Computed values

| formula | symmetry | system | method | remark | result |
|---|---|---|---|---|---|
| HfO2 | Pca21 | C on O's site next to Sr on Hf's site, in its lowest form at each charge | DD-r2SCAN | the supercell may bias an open shell's anisotropy; not checked against measurements | dΔE_f/dε for (001) in-plane biaxial strain (positive in tension), q = -1, εF = 0 at the VBM -257 meV/%; linear coefficient of E_f(ε) for uniaxial stress in the [100] direction, ε > 0 in tension, charge state -1, εF at the VBM -84 meV/% |
| ligand-exchange pathway from SiHCl3 + GeH4 to SiH2Cl2 + GeH3Cl in the gas phase | - | - | PBE0-D3(BJ)//ωB97X-D3(BJ) | not checked against measurements | ΔrH(298 K) 28.1 kJ/mol |
| a-InZnO (In:Zn = 1:3) | - | In atom (bonded to 5 O; 2.99 Å from the defect) at interstitial H (charge -1; as a hydroxyl; nearest metals Zn at 2.4 Å, Zn at 2.9 Å, In at 2.9 Å, Zn at 2.9 Å and In at 3.0 Å) | DFT (r2SCAN) | not checked against measurements; a learned potential made the glass; it may ionize in a larger cell; metals trap two of the electrons, and in HSE06 such forms are almost never as stable as charge +1; includes a lasting rearrangement of the glass; without the cell's charged background, about 0.2 eV higher per unit of positive charge; with the core hole its sign may differ | initial-state indium 1s core-electron binding energy minus its mean value in the film without defects 0.04 eV; initial-state indium 1s core-electron binding energy minus that of the same atom without the defect 0.04 eV |
| SiH3Cl* dissociation to SiH3* + Cl* on the (112) face of Si-terminated tetragonal WSi2 carrying 9.6 CO per nm² | - | in-plane cell area 1.24 nm² | RPBE//rev-vdW-DF2 | the layer has a lower arrangement that the search missed; the surface itself rearranges; counts from the reactant's rearranged layer; the top may be too high, as its layer is in a higher form than the reactant's; the search may have missed a lower arrangement of the layer; may include a further rebuilding of the surface; the layer is metastable; it binds differently on the clean surface | transition-state energy relative to that on the clean surface, both referenced to the gas phase 1.99 eV |
| five-coordinate site of ScF3(100) | - | reaction Sc* + F* + Htfac(g) → Sc(tfac)* + HF(g) (tfac = trifluoroacetylacetonate) at a top Sc atom (originally bonded to 5 F), surface area of 1.62 nm² per cell | HSE06-D3(BJ)//r2SCAN+rVV10 | not checked against measurements; includes a rearrangement of the surface | ΔE_rxn for the ligand-uptake step -0.99 eV |
| β-phase Si3N4(0001) with surface group densities of 6.0 nm⁻² (NH2) and 6.0 nm⁻² (NH) | - | reaction Hf-N-H* + TiCl4 → Hf-N-TiCl3* + HCl (next cycle's ligand exchange; following N-H* + HfCl4 → N-HfCl3* + HCl and then N-HfCl3* + NH3 → N-HfCl2(NH2)* + HCl and then N-HfCl2(NH2)* + NH3 → N-HfCl(NH2)2* + HCl and then N-HfCl(NH2)2* + NH3 → N-Hf(NH2)3* + HCl; the grafted Hf is bonded to one N and two NH2 of the surface), A = 1.50 nm² per surface cell | HSE06-D3(BJ)//r2SCAN+rVV10 | not checked against measurements | adsorption energy before reaction (negative if bound) -2.31 eV; reaction energy with both reactants and products at infinite separation -1.13 eV; energy of the separated products relative to the separated reactants, at the best site found -1.26 eV; reaction energy from separated reactants to adsorbed products, before desorption -2.33 eV; desorption energy E_des (gaseous product) 1.21 eV |
| Ge2O≡Si• center near the interface of HfO2/SiO2 with Si0.75Ge0.25(001) coherently strained to Si | - | 0.4 Å into the Si0.75Ge0.25 from interface 4, the lower (001) face of Si0.75Ge0.25 against SiO2, total charge 0, reaction: Si-F → bare Si + F in a nearby bond | r2SCAN + transition-state theory with a kT/h prefactor | one path at one site in one model; the bonds that change differ from those named; not checked against measurements | log10 k_fwd [s⁻¹] at 125 °C -18.6; log10 k_fwd [s⁻¹] at 400 °C -5.5; decimal log of the backward reaction rate in 1/s at 125 °C 4.3; decimal log of the backward reaction rate in 1/s at 400 °C 8.1 |
| reaction H2* → 2 H* on Si-terminated tetragonal MoSi2(112) precovered with 8.1 Cl per nm² | - | in-plane cell area 1.24 nm² | rev-vdW-DF2 | this method missed its lab check on clean surfaces' barriers; the layer has a lower arrangement that the search missed; the surface itself rearranges; counts from the reactant's rearranged layer; may include a further rebuilding of the surface; DFT didn't follow the whole path; it binds differently on the clean surface | transition-state energy relative to that on the clean surface, both referenced to the gas phase 0.15 eV |
| ordinary O atom close to the interface between amorphous SiO2 and the underlying β-Ga2O3(-201) | - | 0.4 Å into the amorphous SiO2 from interface 1, total charge +1, reaction: O-H → H on another O, sought towards the channel's middle | hybrid DFT (HSE06) | one path at one site in one model; not checked against measurements | Ea,rev 0.45 eV |
| regular near-interface Si-Si bond in SiO2/Si(001) after N addition (model 2) | - | distance from interface 1 into the Si: 1.9 Å | TASK | one site in one model; the defect moves or rebonds away from this site; the same calculation in HSE06 missed its lab check | +1/0 trap level above the silicon valence band edge 0.63 eV |
| OH-terminated α-cristobalite SiO2(101) bearing 4.9 single Si–OH groups per square nanometer | - | N atom (in C9H16HfN2; bonded to 2 C and Hf) of the adsorbed product of the step O-Hf(C5H5)(NMe2)2* + H → O-Hf(C5H5)(NMe2)(NMeCH2)* + H2 (earlier: HfCp(NMe2)3 binds at O-H and loses NMe2 as HNMe2), adsorbate coverage of 0.61 per nm² | r2SCAN ΔSCF on r2SCAN+rVV10 geometries | not checked against measurements; the product may have lower forms | nitrogen 1s core-electron binding-energy shift relative to N bonded to 2 C and Hf in gaseous HfCp(NMe2)3, averaged over 3 such atoms 1.09 eV; initial-state part of the N 1s shift relative to N bonded to 2 C and Hf in gaseous HfCp(NMe2)3, a mean over 3 such atoms 1.77 eV; final-state (screening) part of the N 1s shift relative to N bonded to 2 C and Hf in gaseous HfCp(NMe2)3, a mean over 3 such atoms -0.68 eV |
| amorphous In-Ga-Zn-O (In:Ga:Zn = 10:1:1) | - | O atom (bonded to 4 In; 3.42 Å from the defect) at interstitial H (charge -1; as H on metal; nearest metals In at 1.9 Å, In at 2.0 Å, Zn at 2.5 Å, In at 3.0 Å and In at 3.6 Å) | DFT (r2SCAN) | not checked against measurements; a learned potential made the glass; usually not the lowest form at this charge; without the cell's charged background, about 0.2 eV higher per unit of positive charge; with the core hole its sign may differ | initial-state oxygen 1s core-electron binding energy minus its mean value in the film without defects 0.18 eV; initial-state oxygen 1s core-electron binding energy minus that of the same atom without the defect -0.08 eV |
| amorphous InGaZnO4 slab bearing 6.9 OH per square nanometer of surface | - | band of the Si-N stretch of NH bonded to C and Si (mixed with the rock of SiH2 bonded to N and O; one mode per cell) at the reacting site before the step O-SiH2(NHtBu)* + H2O → O-SiH2(OH)* + tBuNH2 (earlier: SiH2(NHtBu)2 binds at O-H and loses NHtBu as tBuNH2), in-plane cell area of 1.2 nm² | r2SCAN+rVV10 | one small patch, and a learned potential made the glass | mean bond length ⟨r⟩ of the stretching bonds 1.742 Å; Cartesian force constant of the bonded pair projected onto the bond axis 18.2 eV/Å²; relative contribution of the named vibration to the band 20 % |
| bare C54-phase TiSi2(001) | - | F atom (bonded to C, and to Ti of the surface) of intact adsorbed CH3F, adsorbate coverage of 0.64 per nm² | r2SCAN ΔSCF on r2SCAN+rVV10 geometries | its lab check passed, but had no case like this; the thin slab distorts; the surface is metastable, as it has a lower form | F 1s binding energy (referenced to the Fermi level, calibrated to one measured line) 687.83 eV |
| SiGe (F-43m) with Be on 1.56% of the Si sites (3.7×10²⁰ cm⁻³) | - | ordered alloy, periodic array of neutral dopants, at the undoped r2SCAN lattice, no spin-orbit coupling | TASK on r2SCAN geometries | the same calculation in HSE06 missed its lab check | optical mass m_opt of the pristine host in the rigid-band approximation (RBA) at equivalent hole doping 0.293 m₀; unscreened free-carrier plasma energy from rigid emptying of the undoped host's valence bands to the same hole concentration 1.86 eV |
| m-phase ZrO2(010) film between TiN(001) contacts with 5.5 added oxygen atoms per square nanometer | - | added F atom (bonded to 5 Ti at 2.18 to 2.41 Å; in the electrode's outer plane) at F on N's site (in the electrode's outer plane) in a stack | LAK ΔSCF on r2SCAN geometries | atoms' shifts narrowly missed their lab check; one small model of the interface; the oxide's binding energies are probably too high | F 1s BE (vs. EF, calibrated to one measured line) 685.96 eV |
| surface decomposition of SiBr3I* to SiBr3* + I* on the Si termination of Mo5Si3(110) | - | - | harmonic transition-state theory on optB88-vdW//rev-vdW-DF2 | the same calculation in rev-vdW-DF2 missed its lab check on barriers; DFT didn't follow the whole path | log10(kf/s⁻¹) at 200 °C 11.7; log10(kf/s⁻¹) at 300 °C 11.9; log10(kf/s⁻¹) at 400 °C 12.0; log10 of the reverse rate constant in s⁻¹ at 300 °C, per site at unit coverages -4.3; log10 of the reactive sticking coefficient at 300 °C 0.0 |
| sphalerite-structure GaN:(Ca,Sn) with 8.33 at.% Ca and 8.33 at.% Sn relative to all cations | - | σ = 0, single SQS configuration, Ga40Ca4Sn4N48 | DFT (LDA) | not checked against measurements | a-axis lattice constant 4.550 Å |
| a-GaZnO (Ga:Zn = 1:5) | - | O atom (bonded to 4 Zn at 1.95 to 2.06 Å) (the lower in coupling of 2 such), defect-free quenched configuration #6 | LAK on r2SCAN geometries | such values missed their lab check; a learned potential made the glass | ¹⁷O quadrupolar coupling constant C_Q -1.57 MHz |
| rutile (TiO2) | - | tin incorporated on the titanium sublattice | hybrid DFT (HSE06) | this charge state isn't settled | nearest-neighbour distance dNN of Sn (neighbour: O), charge +2 1.94 Å; Sn off-site displacement, q = +2 0.28 Å |
| Mo replacing Si at the Σ5 (310) symmetric tilt boundary about [001] in fluorite-structured CoSi2 | - | 0.89 nm² per solute atom | DFT (PBEsol) | not checked against measurements; the solute relaxes over 1 Å off that site | segregation energy at the most stable site, relative to a substitutional site in bulk CoSi2 (negative = favorable segregation) -0.82 eV |
| an O vacancy with added N near the interface of orthorhombic HfO2(100) on amorphous SiO2 | - | 0.3 Å into the orthorhombic HfO2 from interface 1 | hybrid DFT (HSE06) | one site in one model; the defect moves or rebonds away from this site; includes a wider rearrangement of the stack; this method missed its lab check | trap level Et(+5/0) referenced to EV of orthorhombic HfO2 2.19 eV; trap level Et(+5/-1) referenced to EV of orthorhombic HfO2 2.18 eV |
| SiGe (F-43m) with Se on 3.12% of the Si sites (7.3×10²⁰ cm⁻³) | - | ordered alloy, periodic array of neutral dopants, at the undoped r2SCAN lattice, site symmetry -43m, no spin-orbit coupling | LAK on r2SCAN geometries | not checked against measurements; its carriers are neither clearly free nor bound; the conduction band edge is ill-defined | doping-induced shift of the lowest level of the split conduction band edge -0.314 eV; lowest-sublevel spectral weight of the split conduction band minimum (CBM) 34 %; change in energy on doping of the second-lowest level arising from the conduction band edge splitting -0.016 eV; CB-edge spectral weight in the 2nd-lowest split level 34 %; energy change from undoped to doped crystal for the third-lowest sublevel of the conduction band minimum 0.179 eV; weight of the third-lowest level split from the CBM 31 % |
| zinc-blende SiGe | F-43m | interstitial H next to interstitial O, an ordered alloy, net spin 0 μB at charge +1 and 1 μB at charge 0, in a metastable form at charge +1 | DFT (r2SCAN) | one charge is never the lowest (negative U); this method missed its lab check | (0/+1) charge transition level above the VBM 0.50 eV; (0/+1) charge transition level below the CBM 0.28 eV |